Compound, Theory, Remark, Result
oxygen adatom on the (111) surface of platinum, rev-vdW-DF2, this method missed its lab check, formation energy relative to H2O(g) and H2(g) 1.08 eV
Mo(NH2)(HF)F3* on the Mo/N-terminated β-Mo2N(001) surface, r²SCAN+rVV10//rev-vdW-DF2, the same calculation in rev-vdW-DF2 missed its lab check; may include the slab's own magnetism, formation energy w.r.t. Mo(s) + HF(g) + NH3(g) + H2(g) -6.38 eV